Computed values

Within revTPSS, Zn₂NCl (R3m, #160) (remark: doubtful: it includes the strain energy of another functional's geometry) is found to have a formation enthalpy of -0.2 eV/atom.